DFT-r2SCAN run on a-InGaZnO (In:Ga:Zn = 1:1:2), Zn atom (bonded to 4 O; 2.57 Å from the defect) at interstitial H (charge -1; as H on metal; nearest metals Ga at 1.6 Å, In at 2.2 Å, Zn at 2.6 Å, Zn at 2.7 Å and Ga at 3.6 Å) (remark: such values missed their lab check; a learned potential made the glass; usually not the lowest form at this charge; includes a lasting rearrangement of the glass) finished: nuclear quadrupole coupling constant C_Q of ⁶⁷Zn = -25.8 MHz, quadrupolar asymmetry = 0.43
LAK on r2SCAN geometries run on amorphous In-Ga-Zn oxide (In:Ga:Zn = 5:1:6), O atom (bonded to 3 In and 1 Zn at 2.03 to 2.20 Å), defect-free, quenched sample 5 (remark: such values missed their lab check; a learned potential made the glass) finished: ¹⁷O QCC (C_Q) = 1.71 MHz
a mean-field microkinetic model on r2SCAN+rVV10//rev-vdW-DF2 (worse than guessing on published processes) run on thermally driven ALD of nickel on nickel (111) with Ni(C5H7O2)2, O2 and NH3 dosed in that order, doses: 10 Pa for 2 s then 100 Pa for 10 s then 100 Pa for 10 s, with 5 s purges, acac: acetylacetonate (remark: this model missed its lab check; the model has no sink for the precursor's carbon, so any that stays limits growth; saturation is unsure, as dense layers rebuild the surface; no growth of Ni, with solid NiO favoured; that may be false, as this functional puts deposition too far uphill) finished: net Ni loading per cycle at T = 100 °C = 0.00 atoms/nm²
ωB97M-V/SMD//B3LYP-D4 run on Si–H cleavage of SiH(OH)2-H by F⁻ (in water), 3 further explicit waters, etchant at 1 mol/L, associative path (remark: this method missed its lab check) finished: contribution of the gas-phase electronic energy to Δ‡G at T = 25 °C = -63.3 kJ mol⁻¹, implicit solvation contribution to the free energy barrier at 25 °C = 73.0 kJ mol⁻¹, ΔZPE‡ at 25 °C = 6.0 kJ mol⁻¹, thermal enthalpy component of the free energy barrier at 25 °C = -7.3 kJ mol⁻¹, entropic component of the activation free energy (−TΔS, 25 °C) = 65.6 kJ mol⁻¹
binary-encounter-Bethe (BEB) theory on G0W0 levels//ωB97X-D3(BJ) run on gaseous SiOF, name: fluorooxosilicon (remark: not checked against measurements) finished: total electron impact ionisation cross-section at 100 eV = 5.51 Å², total electron impact ionisation cross-section at 200 eV = 4.69 Å², total electron impact ionisation cross-section at 500 eV = 2.92 Å², total electron impact ionisation cross-section at 1000 eV = 1.81 Å²
ωB97M-V/C-PCM//B3LYP-D4 run on the aqueous reaction H3PO4 + Ga(OH)2(OGaCl2(H2O))(H2O) → P(O)(OH)2(OGaCl2(H2O)) + Ga(OH)3(H2O), undissociated molecules at 1 mol/L in pure water, no explicit solvent (remark: checked against only a few measurements) finished: Δ_rG(25 °C) = 13.0 kJ mol⁻¹
HISS run on V_O–H complex near the a-ZrO2/a-Al2O3 interface, 1.8 Å into the amorphous ZrO2 from interface 1 (remark: one site in one model; a lower structure may be missing; the passivant doesn't stay bonded at the defect; its depth differs with its charge; not checked against measurements) finished: energy required to remove the H atom to a free neutral atom at fixed defect charge +2 = 0.42 eV, binding energy E_b referenced to an isolated H atom, positive for a bound state, for the Fermi level at the valence band maximum of amorphous ZrO2 = 5.24 eV, E_b(H) at E_F = midgap of a-ZrO2 (vs. free H atom, E_b > 0 means bound) = 2.31 eV
r2SCAN molecular dynamics run on bare Cu(111), one impact of a neutral 25 eV F atom, incident along the normal, on a line that passes 0.71 Å from Cu at the top and 1.90 Å from Cu at the top, slab at 0 K, at the moment of the greatest force on the projectile (remark: one trajectory, not a mean) finished: force acting on the projectile = 73.0 eV/Å, projectile–nearest Cu distance = 1.17 Å, projectile depth below the topmost host atom (negative if above) = -0.81 Å, instantaneous projectile kinetic energy = 11.50 eV
DD-PBE0 on HSE06 geometries run on monoclinic zirconium oxide, complex formed by Ca at the Zr position and Cl at the O position (Ca_{Zr}–Cl_{O}), charge 0, spin 1/2, on the O site with 3 Zr at a mean 2.09 Å, about C1 symmetry, nucleus: Cl with 3 O at 2.43 to 2.68 Å, 3 Zr at 2.48 to 2.87 Å and 1 Ca at 2.59 Å, part of the defect, 2.43 Å from the atom with the most spin (remark: this charge is never the stable one; the isotropic part lacks core polarization) finished: Fermi contact term for ³⁵Cl = 54.8 MHz, axial part b of the chlorine-35 hyperfine interaction (where A∥ = a + 2b) = 28.0 MHz
DFT-r2SCAN run on Ta [Im-3m], Li migration by the vacancy mechanism, on Ta's site, paired with a vacancy of Ta (remark: this method missed its lab check on differences between solutes) finished: intrinsic diffusion activation energy (equilibrium vacancies) = 3.79 eV, Q at fixed vacancy concentration = 0.63 eV
r2SCAN on HSE06 geometries run on zircon (ZrSiO4), Y at the Zr position (Y_{Zr}), charge +1, spin 1, about C1 symmetry, nucleus: O with 1 Si at 1.66 Å and 2 Zr at 2.22 to 2.29 Å, 6.87 Å from the atom with the most spin (remark: in a test radical the isotropic part was over 25% off the all-electron value) finished: ¹⁷O isotropic hyperfine coupling constant = -29.4 MHz, ¹⁷O anisotropic hfi parameter (A∥ − a)/2 = -26.1 MHz
r2SCAN+rVV10 run on clean Al(111), Co atom (in C5H5Co; bonded to 5 C, and to 4 Al of the surface) of the adsorbed product of the step Co(C5H5)(CO)* → Co(C5H5)* + CO* (earlier: CoCp(CO)2 dissociates at its bond to CO), coverage 0.91 per nm² (remark: the product may have lower forms) finished: min. Co-C bond distance = 2.07 Å, longest Co–C bond length = 2.09 Å, minimum adsorbate–substrate bond length d(Co–Al) = 2.27 Å, longest Co–Al bond length to the surface = 2.61 Å, height above the topmost non-hydrogen atom of the adsorbate-free surface = 1.5 Å
rev-vdW-DF2 run on the reaction cyclo[CH(SiH2)CHCHCHCH]* → (Cp)* + SiH2* on Si-terminated Mo5Si3(110) finished: Si-C bond length in the transition state (breaking bond) = 2.88 Å, absolute value of the transition-state imaginary frequency, frozen slab = 135 cm-1, net Bader charge of the adsorbate at the transition state = -1.09 e, zero-point energy correction to the forward activation energy = -0.07 eV
r2SCAN+rVV10 run on bare monoclinic HfO2(-111), band of the umbrella of CH3 bonded to Si (3 modes per cell) at the reacting site after the step SiMe3Cl → SiMe3* + Cl*, 1.3 nm² cell (remark: such values missed their lab check in r2SCAN+rVV10; the product may have lower forms) finished: intensity-weighted mean harmonic frequency = 1262 cm-1, ν̃_harm with H replaced by ²H = 1004 cm-1
RPBE//rev-vdW-DF2 run on N2O(ads) → N2(ads) + O(ads) on MeCp-covered Ir(111) (1.9 MeCp/nm²), 1.61 nm² cell (remark: the clean surface's cell may differ in width) finished: transition-state destabilisation relative to the clean surface, both energies referenced to the gas (positive = less stable) = -0.12 eV
DFT-HSE06 run on gallium monoarsenide, Ta at the Ga position (Ta_{Ga}), charge +1, 1 unpaired electron (remark: from a small supercell, whose images affect the defect strongly; rough, as its distortion may be an artifact of one k-point) finished: interatomic separation r(Ta-As) for the 4 As atoms closest to Ta = 2.50 Å
DFT-r2SCAN run on RuO2 [P42/mnm], S migration by the interstitial mechanism, at the highest saddle for diffusion in three dimensions, S next to 3 O, host Ru displaced off the lattice sites (remark: run without spin, though r2SCAN would give the crystal moments) finished: energy ħω of the lower of the two S modes transverse to the diffusion path (frozen lattice) = 51 meV, ħω of S (stiffer of two modes perpendicular to the path, fixed host) = 65 meV
r2SCAN+rVV10 run on ZB Zn0.67Mg0.33O containing tin dopants on 4.17% of cation sites and compensating cation vacancies at a site fraction of 4.17%, stress-free, one quasi-random Zn28Mg16Sn2O48 cell (remark: not checked against measurements) finished: relative energy (wurtzite phase = 0) = 65.3 meV per formula unit
HSE06 on r2SCAN geometries run on a-InGaZnO (In:Ga:Zn = 1:4:1), H atom (neighbours Ga at 1.62 Å (which has 3 O), Zn at 1.76 Å (4 O); nearest O at 2.64 and 2.64 Å) at an O vacancy holding one H (charge +1; as H on metal; the missing O was bonded to 1 In, 2 Ga and 1 Zn; nearest metals Ga at 1.8 Å, Zn at 2.1 Å, Ga at 2.3 Å, In at 2.4 Å and Ga at 3.5 Å) (remark: such values missed their lab check, which had only other elements; a learned potential made the glass) finished: NQCC C_Q for ²H = 0.077 MHz, quadrupolar asymmetry = 0.28
ωB97M-V/SMD//B3LYP-D4 run on the aqueous oxidation of the Ge-Ge bond of Ge(GeH3)2(OH)-GeH3 (a cluster model of germanium) by H2O2 with HCl, 3 further explicit waters, etchant at 1 mol/L, its parts already together, one-step oxidation (remark: this method missed its lab check) finished: G(reactant complex) − G(separated reactants) at 25 °C = 0.4 kJ mol⁻¹, relative Gibbs energy of the TS referenced to separated reactants (2 Ge-O bonds formed, Ge-Ge bond broken, O-O bond broken, 25 °C) = 128.2 kJ mol⁻¹, product-complex free energy at 25 °C, referenced to the free reactants = -366.5 kJ mol⁻¹
ωB97X-D3(BJ) run on the reactant complex of the gas-phase abstraction WH2Cp2 + F → WHCp2 + HF, doublet finished: entropy relative to the separated reactants at 298 K and 1 bar = -106.1 J/(mol K), W–F bond length (additional bond between the reactants) = 2.00 Å, Mayer bond order for the additional inter-reactant W-F bond = 0.79, Hirshfeld charge of the first reactant fragment = 0.32 e, net spin population on the first reactant fragment = 0.94
DFT-r2SCAN run on gallium monophosphide, P antisite on the Ga site (P_{Ga}), net spin 1 μB at charge +1 and 0 μB at charge 0 (remark: one vibration describes it poorly; from an extrapolated curve; such values missed their lab check) finished: Huang–Rhys factor in charge state +1, starting from the geometry of charge state 0 = 53
r2SCAN on r2SCAN+rVV10 geometries run on clean W(110), surface W atom (bonded to H and 10 W, and to C of the adsorbate; level with the adsorbate-free surface's top heavy atom; one of 2 alike) beside intact adsorbed (2,4-dimethylpentadienyl)(ethylcyclopentadienyl)ruthenium, coverage 0.88 per nm² (remark: partly dissociated, with a bond stretched by over 18%) finished: initial-state Bader charge of W (no core hole) = 0.11 e, Bader charge on W in the core-hole state, including the charge of the hole = -0.47 e, spread of the W 4f7/2 initial-state shifts across like atoms (highest minus lowest) = 0.10 eV
r2SCAN+rVV10//rev-vdW-DF2 run on SiH2I2* → SiH2I* + I* over Si-terminated TaSi2(10-12) in the presence of 7.9 CH3O per nm², 1.53 nm² cell (remark: the same calculation in rev-vdW-DF2 missed its lab check on clean surfaces' barriers; the surface itself rearranges; the layer rearranges into a lower form than its reference; an adsorbed state may be short-lived; it may split as it lands; the layer has a lower arrangement that the search missed; counts from the reactant's rearranged layer; the top may be too high, as its layer is in a higher form than the reactant's; the search may have missed a lower arrangement of the layer; may include a further rebuilding of the surface; the barrier may be far too high, as the top wasn't joined to the reactant; no saddle, as the path falls straight to the products; further bonds break past the saddle) finished: activation energy along the proposed path, from the adsorbed reactant = 1.27 eV